* Rb2GeF6 (P-3m1), gap: own, wavelength: 589, thickness: 500: r²SCAN with independent particles and r²SCAN's gap, where absorption reaches 1 per μm optical absorption edge taken at α = 1 μm⁻¹ 7.59 eV